Simulation summary

crystal  symmetry  case  functional  remark  result  experiment
Li3LuO3 (lithium lutetium oxide)  No. 162  -  HSE06  -  calculated bandgap 6.31 eV  -
Cs2NaLuI6  Fm-3m  -  r2SCAN+rVV10  -  ΔH_f -1.65 eV atom⁻¹  -
H4 Na1 O8 Si2 Y1  No. 5  -  r2SCAN+rVV10  -  density 3.33 g cm⁻³; signed distance to the hull of all other phases (positive above) 21 meV per atom; cohesive energy of the solid 5.34 eV atom⁻¹  -
Pt-Zr-Al compound Pt2ZrAl  No. 194  -  r2SCAN  -  density 12.30 g cm⁻³; signed distance to the hull of all other phases (positive above) -53 meV per atom; cohesive energy of the solid 6.40 eV atom⁻¹; total density of states (TDOS) at E_F 0.57 per eV per atom  -
CaCu6O8 (calcium copper oxide)  No. 200  -  r2SCAN  -  atomic volume 10.5 Å3/atom  -
Ca2 N5 P1 W1  No. 46  -  G0W0 with the Wannier-Mott model (from r2SCAN)  with the binding by the Wannier-Mott model  calculated optical energy gap from BSE on top of G0W0 1.67 eV  -
triberyllium diphosphide  No. 137  -  r2SCAN+rVV10  -  atomic volume 13.2 Å3/atom  -
Fe2W2O9 (iron tungsten oxide)  No. 87  -  r2SCAN+U  -  total magnetic moment per atom 0.00 μB/atom  -
CsAuUTe3  Cmcm  -  r2SCAN+rVV10  the magnetic order is undecided  total magnetic moment per atom 0.00 μB/atom  -
MnCrO3 (manganese chromium oxide)  No. 9  -  r2SCAN+U  -  calculated smallest direct gap 1.14 eV  -
Ti-Ta-Nb compound TiTaNb2  No. 225  -  PBE  -  bulk modulus B 159 GPa  -
copper(II) metavanadate  No. 98  -  r2SCAN  -  signed distance to the hull of all other phases (positive above) 87 meV per atom  -
CuIn2TiO6 (copper indium titanium oxide)  No. 59  -  r2SCAN+U  -  calculated bandgap 1.27 eV  -
O7 Ra2 Si2 Sr1  No. 113  -  r2SCAN  -  calculated smallest direct gap 4.26 eV  -
Li-Sc-Cu-Al compound Li2ScCu2Al  No. 99  -  PBE  -  atomic volume 15.7 Å3/atom  -
Cu2Sb-type MnZnSb  -  -  PBE  -  total magnetic moment per atom 0.82 μB/atom  -
Ho-Tl compound Ho9Tl7  No. 121  -  PBE  -  atomic volume 28.2 Å3/atom  -
zircon-type yttrium chromate(V)  -  -  r2SCAN  -  max. atomic moment 0.80 μ_B; net magnetization 0.15 T; spin polarization ratio at the Fermi energy (absolute value) 100 %; FM stabilisation energy against the most favourable competing order 16 meV per magnetic atom  -
VWRe2B4 (vanadium tungsten rhenium boride)  No. 25  -  r2SCAN  -  density 13.74 g cm⁻³; cohesive energy of the solid 6.97 eV atom⁻¹; total density of states (TDOS) at E_F 0.36 per eV per atom  -
scandium(III) bromide  No. 167  -  r2SCAN+rVV10  -  calculated bandgap 2.76 eV  ScBr3 (R-3): optical gap 3.5 eV (p to d band edge, approximate, optical absorption)
B2 H4 K2 O12 Si3  No. 43  -  r2SCAN+rVV10  -  atomic volume 10.9 Å3/atom  -
Ba1 F1 Li1 S1  No. 129  -  r2SCAN  -  density 4.07 g cm⁻³; signed distance to the hull of all other phases (positive above) 36 meV per atom; cohesive energy of the solid 4.63 eV atom⁻¹  -
K4 O4 Te1 W1  No. 6  -  HSE06, on r2SCAN+rVV10's cells  -  HSE06 bandgap pressure coefficient dE_g/dP 192.8 meV per GPa  -
Sr2Ni2O5 (strontium nickel oxide)  No. 55  -  r2SCAN+U  -  density 5.58 g cm⁻³; signed distance to the hull of all other phases (positive above) 73 meV per atom; total density of states (TDOS) at E_F 0.27 per eV per atom  -
Cr-Be compound CrBe2  No. 194  treated as non-magnetic  r2SCAN  -  bulk modulus B 194 GPa  -
Cl1 F1 K2  No. 166  -  DD-r2SCANH  -  calculated bandgap 9.10 eV  -
Cs2AgF6 (cesium silver fluoride)  No. 63  -  r2SCAN  -  atomic volume 19.1 Å3/atom  -
Ti-Ni-Al compound Ti3NiAl5  No. 74  -  r2SCAN  -  ΔH_f -0.51 eV atom⁻¹  -
Mg1 Mn1 Na1 O8 P2  No. 8  -  r2SCAN+U  -  density 3.38 g cm⁻³; signed distance to the hull of all other phases (positive above) 31 meV per atom  -
Co3NiSi2 (cobalt nickel silicide)  No. 11  -  r2SCAN  -  total magnetic moment per atom 0.37 μB/atom  -
Cs4 S5 Sb2  No. 5  -  the RPA on the volume (on PBEsol's orbitals)  -  V_0 (RPA) 38.34 Å3/atom  -
SrMnTc2O6 (strontium manganese technetium oxide)  No. 26  -  r2SCAN+U  -  ΔH_f -2.14 eV atom⁻¹  -